First-principles data

BaPtAl4Ge2 (R-3m)
functional: r2SCAN
mean Bader basin volume (Ba): 28.1 Å³
mean Bader basin volume (Pt): 38.9 Å³
mean Bader basin volume (Al): 8.4 Å³
mean Bader basin volume (Ge): 36.8 Å³

triclinic CuZr5S10 (P1)
functional: r2SCAN
mean Bader basin volume (Cu): 13.2 Å³
mean Bader basin volume (Zr): 12.5 Å³
mean Bader basin volume (S): 27.9 Å³

tetragonal La2InSn2 (P4/mbm)
functional: r2SCAN
mean Bader basin volume (La): 25.8 Å³
mean Bader basin volume (In): 33.6 Å³
mean Bader basin volume (Sn): 33.7 Å³

tetragonal YHfRh2 (P4/mmm)
functional: r2SCAN
mean Bader basin volume (Y): 13.5 Å³
mean Bader basin volume (Hf): 14.4 Å³
mean Bader basin volume (Rh): 22.9 Å³

La2Ni2GaAl (Pm)
functional: r2SCAN
mean Bader basin volume (La): 21.9 Å³
mean Bader basin volume (Ni): 20.1 Å³
mean Bader basin volume (Ga): 20.2 Å³
mean Bader basin volume (Al): 15.0 Å³

Ba3CuPaS6 (Cc)
functional: r²SCAN+rVV10
mean Bader basin volume (Ba): 27.0 Å³
mean Bader basin volume (Cu): 17.2 Å³
mean Bader basin volume (Pa): 18.1 Å³
mean Bader basin volume (S): 31.0 Å³

monoclinic La6Sb3Se2S (C2/m)
functional: r²SCAN+rVV10
mean Bader basin volume (La): 23.9 Å³
mean Bader basin volume (Sb): 42.4 Å³
mean Bader basin volume (Se): 34.3 Å³
mean Bader basin volume (S): 31.0 Å³

Ti2Ta4C3As3 (C2/c)
functional: r2SCAN
mean Bader basin volume (Ti): 9.0 Å³
mean Bader basin volume (Ta): 12.5 Å³
mean Bader basin volume (C): 12.4 Å³
mean Bader basin volume (As): 20.3 Å³

Sc2MnGa3 (Fmmm)
functional: r2SCAN
mean Bader basin volume (Sc): 11.9 Å³
mean Bader basin volume (Mn): 17.7 Å³
mean Bader basin volume (Ga): 21.3 Å³

orthorhombic Zr4ZnO2 (Cmcm)
functional: r2SCAN
mean Bader basin volume (Zr): 16.1 Å³
mean Bader basin volume (Zn): 22.2 Å³
mean Bader basin volume (O): 10.9 Å³

orthorhombic FrCeZnTe3 (Cmcm)
functional: r²SCAN+rVV10
mean Bader basin volume (Fr): 44.5 Å³
mean Bader basin volume (Ce): 22.3 Å³
mean Bader basin volume (Zn): 17.1 Å³
mean Bader basin volume (Te): 48.9 Å³

hexagonal CaAu2Sn (P63/mmc)
functional: r2SCAN
mean Bader basin volume (Ca): 13.4 Å³
mean Bader basin volume (Au): 26.0 Å³
mean Bader basin volume (Sn): 24.4 Å³

tetragonal MgCuIn4 (I4/mcm)
functional: r2SCAN
mean Bader basin volume (Mg): 7.1 Å³
mean Bader basin volume (Cu): 18.7 Å³
mean Bader basin volume (In): 26.7 Å³

orthorhombic Ti4Fe3Ni (Pmmm)
functional: r2SCAN
mean Bader basin volume (Ti): 9.9 Å³
mean Bader basin volume (Fe): 16.5 Å³
mean Bader basin volume (Ni): 16.6 Å³

tetragonal Ba2HfNbN4 (P4mm)
functional: r2SCAN
mean Bader basin volume (Ba): 25.7 Å³
mean Bader basin volume (Hf): 11.7 Å³
mean Bader basin volume (Nb): 11.5 Å³
mean Bader basin volume (N): 16.3 Å³

rhombohedral CsScTeSe (R3m)
functional: r²SCAN+rVV10
mean Bader basin volume (Cs): 36.4 Å³
mean Bader basin volume (Sc): 11.6 Å³
mean Bader basin volume (Te): 43.2 Å³
mean Bader basin volume (Se): 36.4 Å³